DFT results

Q: What does r2SCAN give for Ti_i in ordered Hf0.5Zr0.5O2 [P-1] (an ordered alloy) (remark: this charge state isn't settled)?
A: The nearest-neighbour distance dNN of Ti (neighbour: O), charge 0 is 2.03 Å.